Sr3ScCrO6 (R-3c) (face: (0 1 2)) was studied in r²SCAN, where its surface energy of the most stable (012) termination equals 1.39 J/m² and its work function of the most stable (012) termination equals 3.41 eV.